DFT results

Calculations on VPd3 (Pm-3m) (+1% biaxial strain in the (001) plane, other dimensions held) with r2SCAN-L yield a density of states within about 0.2 eV of the Fermi level of 0.982 states/eV per atom, a spin polarisation near the Fermi level of 69.37 %, a largest spin moment on one atom of 1.581 μB, an energy relative to the unstrained cell of 1.845 meV/atom and a mean in-plane stress, positive in tension of 3.374 GPa. Calculations on YNi2B2 (Fddd) (+1% uniaxial strain along [001]) with HSE06 hybrid DFT yield a density of states within about 0.2 eV of the Fermi level of 0.360 states/eV per atom, an energy relative to the unstrained cell of 0.535 meV/atom and a uniaxial stress, positive in tension of 1.337 GPa. Calculations on Gd2Co2B3C (P1) (at 6 GPa) with r2SCAN meta-GGA yield a density of states within about 0.2 eV of the Fermi level of 0.410 states/eV per atom, a spin polarisation near the Fermi level of 19.29 % and a largest spin moment on one atom of 7.019 μB. With r2SCAN+SOC, we obtain for SnVMoS6 (P3m1) a density of states within about 0.2 eV of the Fermi level of 0.288 states/eV per atom, a largest spin moment on one atom of 1.294 μB and a largest orbital moment on one atom, in size of 0.018 μB.